Q: What does r²SCAN+rVV10 give for a free-standing (-111) film of 6 cation layers cut from monoclinic (P21/c) HfO2 (bare, doped with 1 Mg for Hf and 1 O vacancy per 44 Å² cell, dopants in the second cation layer) (remark: not checked against measurements; includes a move of the O vacancy to the surface)?
A: The minimum distance r_min from Mg to the O vacancy site is 4.66 Å and the mean change in the vectors of bonds distant from the dopant sites is 0.04 Å.